{"formula": "KSrSb", "sg": "P63/mmc", "case": "(11-20) surface, 11.5 Å film", "xc": "r2SCAN+SOC", "remark": "doubtful: it includes the strain energy of another functional's geometry", "surface energy [J/m²]": 0.51}
{"formula": "Y2Sc2AlN5", "sg": "C2/m", "case": "(100) surface, 18.8 Å film", "xc": "LDA", "remark": "doubtful: it includes the strain energy of another functional's geometry", "surface energy [J/m²]": 3.02}
{"formula": "(10-10)-oriented Mg2PdGa3 surface", "sg": "No. 194", "case": "4.5 Å thick", "xc": "HSE06", "remark": "doubtful: it includes the strain energy of another functional's geometry", "surface energy [J/m²]": 0.83}
{"formula": "(110)-oriented Co4Pt5Zn surface", "sg": "No. 123", "case": "7.6 Å thick", "xc": "MACE-MPA-0 (machine-learned potential)", "surface energy [J/m²]": 1.92}
{"formula": "(100)-oriented Mg2Cd3Te5 surface", "sg": "No. 44", "case": "4.6 Å thick", "xc": "TM", "remark": "doubtful: it includes the strain energy of another functional's geometry", "surface energy [J/m²]": 0.30}
{"formula": "Pd6CuZn2", "sg": "Fmmm", "case": "(100) surface, 6.0 Å film", "xc": "GGA-PBEsol", "surface energy [J/m²]": 1.80}
{"formula": "(110)-oriented RhAsS surface", "sg": "No. 198", "case": "12.2 Å thick", "xc": "SG4", "remark": "doubtful: it includes the strain energy of another functional's geometry", "surface energy [J/m²]": 1.72}
{"formula": "(10-10)-oriented Y2RuFe3 surface", "sg": "No. 194", "case": "13.1 Å thick", "xc": "GGA-PBEsol", "surface energy [J/m²]": 1.61}
{"formula": "TaMo", "sg": "C2/m", "case": "(100) surface, 11.9 Å film", "xc": "HISS", "remark": "doubtful: it includes the strain energy of another functional's geometry", "surface energy [J/m²]": 3.38}
{"formula": "(100)-oriented Ba2Mg6In surface", "sg": "No. 12", "case": "21.2 Å thick", "xc": "r2SCAN+D3(BJ)", "surface energy [J/m²]": 0.59}
{"formula": "(111)-oriented rhodium(IV) oxide surface", "sg": "No. 205", "case": "8.3 Å thick", "xc": "HSE06", "remark": "doubtful: it includes the strain energy of another functional's geometry", "surface energy [J/m²]": 1.43}
{"formula": "Sc2RhZn", "sg": "Fm-3m", "case": "(110) surface, 9.2 Å film", "xc": "WC", "remark": "doubtful: it includes the strain energy of another functional's geometry", "surface energy [J/m²]": 1.49}
{"formula": "(110)-oriented ScZrRuIn surface", "sg": "No. 99", "case": "4.5 Å thick", "xc": "r²SCAN", "surface energy [J/m²]": 1.44}
{"formula": "La3PtCu", "sg": "C2/m", "case": "(010) surface, 8.1 Å film", "xc": "PET-MAD-S 1.6 (machine-learned potential)", "surface energy [J/m²]": 1.06}
{"formula": "(11-20)-oriented SrSnS3 surface", "sg": "No. 148", "case": "13.6 Å thick", "xc": "r2SCAN+rVV10", "surface energy [J/m²]": 0.46}
{"formula": "La3Pd6Zn2Al", "sg": "P-3m1", "case": "(10-10) surface, 9.8 Å film", "xc": "WC", "remark": "doubtful: it includes the strain energy of another functional's geometry", "surface energy [J/m²]": 1.27}